First-principles data

Compound	Case	Functional	Remark	Quadrupole coupling C_Q of ¹⁷O [MHz]
InGaZnO4 with an amorphous structure	O atom (bonded to 3 In and 1 Ga; 3.34 Å from the defect) at an O vacancy holding two H (charge +2; as one H on metal and a hydroxyl; the missing O was bonded to 3 In; nearest metals In at 2.0 Å, In at 2.1 Å, In at 2.3 Å, Zn at 3.1 Å and In at 3.2 Å)	HSE06 on r2SCAN geometries	such values missed their lab check; a learned potential made the glass	2.60